First-principles data

[r2SCAN+rVV10] tetragonal SrTiO3(001), SrO-ended, hydroxylated and restructured, bearing OH bridged between two Sr as well as lattice OH, with 5.0 OH nm⁻² replaced by Cl, in-plane supercell area: 1.21 nm2 (remark: a rebuilt layer, which a real surface needn't reach; from a provisional projection): mean ICOHP in the unmodified structure for the back bonds to O that remain intact when surface Sr binds 4 added Cl and is lifted = -0.95 eV, ICOHP_avg of retained Sr–O back bonds following the modification step (lifted surface Sr coordinated by 4 introduced Cl) = -1.13 eV
[r2SCAN+rVV10] originally bare rutile-type GeO2(110) slab with 1.9 O nm⁻² removed and 2 Br added in place of each, in-plane supercell area: 1.07 nm2 (remark: from a provisional projection; sensitive to the slab's thickness): initial-state average ICOHP of the back bonds to O left unbroken, for surface Ge that gains 1 added Br neighbours = -5.55 eV, mean ICOHP of the intact Ge–O back bonds after modification, for surface Ge bonded to 1 added Br = -5.47 eV
[r2SCAN+rVV10] initially bare (001)-oriented monoclinic WO3 with 3.7 × 10¹⁴ S atoms/cm² incorporated in place of O, in-plane supercell area: 1.08 nm2 (remark: from a provisional projection): initial-state average ICOHP of the back bonds to O left unbroken, for surface W that gains 1 added S neighbours = -5.45 eV, mean ICOHP of the intact W–O back bonds after modification, for surface W bonded to 1 added S = -5.48 eV
[r2SCAN+rVV10] (010) surface of α-MoO3 with 5.4 HF per nm² adsorbed on the clean surface, in-plane supercell area: 1.29 nm2 (remark: a rebuilt layer, which a real surface needn't reach; from a provisional projection; the slab may be too thin): initial-state average ICOHP of the back bonds to O left unbroken, for surface Mo that gains 1 added F neighbours = -5.70 eV, mean ICOHP of the intact Mo–O back bonds after modification, for surface Mo bonded to 1 added F = -5.90 eV